First-principles data

With DFT-HSE06, we obtain for ThNF (space group P4/nmm, tetragonal) a formation energy of -2.99 eV per atom.